First-principles data

Zr3PdAl3Ge2 (P31m), Ge-site Zn (ZnGe), 1 in 6
functional: DFT-PBEsol
substitution energy: 0.52 eV

TiSnTe4 (I-4), Sn-site In (InSn), 1 in 5
functional: BEEF-vdW
remark: doubtful: it includes the strain energy of another functional's geometry
substitution energy: 0.10 eV

K2AgSb (Cmcm), Ag-site Cd (CdAg), 1 in 8
functional: r2SCAN+D4
remark: doubtful
substitution energy: 0.64 eV

GeBi2Te4 (R-3m), Ge-site Rh (RhGe), 1 in 4
functional: rVV10
substitution energy: 0.57 eV

Ba2PdCu3Sb4 (C222), Sb-site Sn (SnSb) (site 2 of 3), 1 in 12
functional: DFT-HSE06
remark: doubtful: it includes the strain energy of another functional's geometry
substitution energy: 0.30 eV

Ti3Al (P6_3/mmc), Al-site Hg (HgAl), 1 in 12
functional: TM
remark: doubtful: it includes the strain energy of another functional's geometry
substitution energy: 0.94 eV

Pt2In3 (P-3m1), Pd substituting for Pt, 1 in 18
functional: PET-MAD-S 1.6 (machine-learned potential)
substitution energy: 0.04 eV

Pt3Ag5 (P4/mmm), Ag-site Cd (CdAg) (site 2 of 3), 1 in 20
functional: mBEEF
remark: doubtful: it includes the strain energy of another functional's geometry
substitution energy: -0.52 eV